Compound & Space group & Case & Functional & Result \\
\hline
S₅SeSn₂Ta & No. 8 & - & r²SCAN+rVV10 & near-Fermi-level density of states (DOS, window half-width ≈ 0.2 eV) 0.204 states/eV per atom \\
elemental tantalum & - & (001)-oriented film, roughly 13 Å in thickness, outermost Ta sites occupied by In & PBEsol & near-Fermi-level density of states (DOS, window half-width ≈ 0.2 eV) 0.740 states/eV per atom \\
AsLi₄O₆V & No. 5 & - & PET-OMat-S (machine-learned potential) & average volume per atom 9 Å³ per atom \\
fluorite-type lanthanum dihydride (1 1 0) surface & - & 7.9 Å slab & r2SCAN & WF 1.6 eV \\